1. monoclinic HfVO4 [P21], +1% biaxial strain parallel to (010): PBEsol net spin moment 0.17 μ_B/atom
2. Ru5Rh3 [Im-3m]: PBEsol net spin moment 0.28 μ_B/atom
3. monoclinic KMnS2 [C2/c]: PBE net spin moment 0.50 μ_B/atom
4. α-MnAs [P63/mmc]: AM05 net spin moment 1.20 μ_B/atom [measured: saturation moment per atom = 1.7 μB (NiAs type)]
5. rhombohedral NiPt [R-3m], in the NiCu lattice: WC net spin moment 0.35 μ_B/atom [measured: unstrained NiPt (disordered, Fm-3m): saturation moment per atom = 0.25 μB (disordered, vibrating sample magnetometer)]
6. MnS [I-4m2], -0.75% biaxial strain in the (001) plane: PBE net spin moment 0.00 μ_B/atom
7. ZnCr2O4 [I41/amd], +2.25% biaxial strain in the (001) plane, other dimensions held: PBEsol net spin moment 0.00 μ_B/atom
8. cubic Zr3VO8 [Pm-3m], 2 GPa: PBEsol net spin moment 0.08 μ_B/atom
9. monoclinic MnHg2VF10 [P21/c]: r2SCAN net spin moment 0.43 μ_B/atom
10. rhombohedral FeCo3S8 [R-3], +2% biaxial strain parallel to (0001): LAK net spin moment 0.42 μ_B/atom
11. CoNiBr4, free-standing 2D crystal: WC net spin moment 0.82 μ_B/atom
12. orthorhombic Cu2CoSnS4 [Fmm2], +2% biaxial strain parallel to (001): SCAN net spin moment 0.00 μ_B/atom
13. triclinic CuCo2As2O8 [P1]: r2SCAN net spin moment 0.00 μ_B/atom
14. rhombohedral PbTi2HfO6 [R32]: r2SCAN net spin moment 0.20 μ_B/atom
15. hexagonal MnTe [P63/mmc], -2% [11-20] uniaxial strain: TPSS (remark: not the ground state) net spin moment 1.93 μ_B/atom
16. monoclinic CuP2VSe6 [C2]: HSEsol net spin moment 0.20 μ_B/atom
17. cubic Ba2RuTaO6 [Fm-3m]: PBEsol net spin moment 0.08 μ_B/atom
18. VSn2 [P6422]: r²SCAN+rVV10 net spin moment 0.33 μ_B/atom
19. tetragonal BaMn2Bi2 [I4/mmm], (100) in-plane biaxial strain of +3.6%, no out-of-plane cell relaxation: LDA net spin moment 0.00 μ_B/atom
20. bcc Fe [Im-3m]: r2SCAN net spin moment 2.62 μ_B/atom [measured: saturation moment per atom = 2.2 μB (bcc, 0 K)]
21. tetragonal Fe6CoPtNi2 [P4mm]: WC net spin moment 1.88 μ_B/atom
22. cubic Sr2FeOsO6 [Fm-3m], +3% biaxial strain parallel to (111): PBE (remark: doubtful) net spin moment 0.63 μ_B/atom
23. monoclinic KFeTe2 [C2/c], +3% biaxial strain parallel to (010): HSE06 net spin moment 0.00 μ_B/atom
24. trigonal CsNiSiO4 [P31c]: PBE+U net spin moment 0.00 μ_B/atom
25. hexagonal LaVSe4 [P-6m2]: optB88-vdW net spin moment 0.33 μ_B/atom
26. rhombohedral CoBi2GeO6 [R3], -2.25% biaxial strain parallel to (0001): LDA net spin moment 0.30 μ_B/atom
27. Ba2FeTaO6 [P4/mmm], spins alternating (110) planes: HSEsol net spin moment 0.00 μ_B/atom
28. VSn2S6 [P-3m1], +3% uniaxial strain along [0001], other dimensions held: r²SCAN+rVV10 net spin moment 0.11 μ_B/atom
29. trigonal Li2Cr2Al2O7 [P-31c]: PBE+U net spin moment 0.00 μ_B/atom
30. trigonal CoZnO2 [P3m1], AFM, alternating (10-10) planes: PBEsol net spin moment 0.00 μ_B/atom
31. Sr2RuSnO6 [C2/m], -1% uniaxial strain along [100]: PBEsol net spin moment 0.20 μ_B/atom
32. CaRuO2Se [P4/mmm]: PBE (remark: doubtful) net spin moment 0.12 μ_B/atom